At the r²SCAN with HSE06 band edges level, a zirconium dopant on a holmium site in trigonal Li3HoSb2 (P-3m1, trigonal) shows a number of unpaired electrons outside 4f shells in charge state 0 of 1.